{"compound": "AgNa₂K₃Te₃", "space_group": "#38", "method": "LDA", "remark": "doubtful: it includes the strain energy of another functional's geometry", "energy of mixing from KNaTe and KAgTe in the P-62m structure [meV/atom]": 5.138}